Computed values

## gaseous InCl2(NHtBu), name: (tert-butylamido)dichloroindium
B2GP-PLYP-D3(BJ)//ωB97X-D3(BJ) results
remark: not checked against measurements; the ion is at best metastable
adiabatic ionisation potential (AIP): 8.36 eV

## gaseous Co(NH2)(chd), name: amido(1,3-cyclohexadiene)cobalt
ωB97M-V//ωB97X-D3(BJ) results
remark: not checked against measurements; a ground state's spin is unsure
adiabatic ionisation potential (AIP): 6.44 eV
adiabatic electron affinity Eea: 0.54 eV

## gaseous HCO, name: formyl radical
ωB97M-V//ωB97X-D3(BJ) results
adiabatic ionisation potential (AIP): 8.20 eV

## gaseous SBr2, name: sulfur dibromide
CCSD(T)//ωB97X-D3(BJ) results
adiabatic ionisation potential (AIP): 9.21 eV

## gaseous MoO(NEt2), name: (diethylamido)oxomolybdenum
ωB97M-V//ωB97X-D3(BJ) results
remark: not checked against measurements
adiabatic ionization energy (rearranged cation): 6.64 eV

## gaseous CuO2, name: copper dioxide
PBE0-D3(BJ)//ωB97X-D3(BJ) results
remark: not checked against measurements; a ground state's spin is unsure
adiabatic ionization energy (rearranged cation): 10.14 eV

## gaseous ZnBr2, name: zinc dibromide
ωB97M-V//ωB97X-D3(BJ) results
remark: not checked against measurements
adiabatic ionisation potential (AIP): 10.75 eV
vertical electron affinity: 0.31 eV
adiabatic electron affinity Eea: 1.21 eV
anion vertical electron detachment energy (VEDE): 2.39 eV

## gaseous BiH, name: bismuth monohydride
CCSD(T)//ωB97X-D3(BJ) results
adiabatic ionisation potential (AIP): 8.04 eV

## gaseous PtI, name: platinum monoiodide
PBE0-D3(BJ)//ωB97X-D3(BJ) results
remark: not checked against measurements; includes a large, rough spin-orbit shift; the ion may have a lower form
adiabatic ionisation potential (AIP): 8.74 eV

## gaseous Si(SiMe3)F2, name: difluoro(trimethylsilyl)silicon
PBE0-D3(BJ)//ωB97X-D3(BJ) results
adiabatic ionisation potential (AIP): 6.81 eV

## gaseous CF3CH2OCF2
ωB97M-V//ωB97X-D3(BJ) results
remark: not checked against measurements
adiabatic ionisation potential (AIP): 7.49 eV

## gaseous Si(SiH3)3, name: tris(silyl)silicon
PBE0-D3(BJ)//ωB97X-D3(BJ) results
adiabatic ionisation potential (AIP): 7.30 eV